Crystal  Space group  Method  Remark  ΔEf [eV per atom]
YSc6InN8  Pmm2  DFT-PBE  -  -1.57
BaSr2Zr3O9  P4/mmm  MACE-MPA-0 (machine-learned potential)  -  -3.36
CeHfO4  C2/c  SevenNet-0 (machine-learned potential)  -  -3.51
SnGe8Si  Cm  PET-OMat-S (machine-learned potential)  -  0.03
BiSbO2S2  Cmmm  DFT-r2SCAN  doubtful: it includes the strain energy of another functional's geometry  -0.53
TiWCo2  P4/mmm  PET-OMat-S (machine-learned potential)  -  -0.12
SbB2As3  P-3m1  DFT (LDA)  -  0.24
WSiC2  R3m  DFT-PBEsol  -  0.30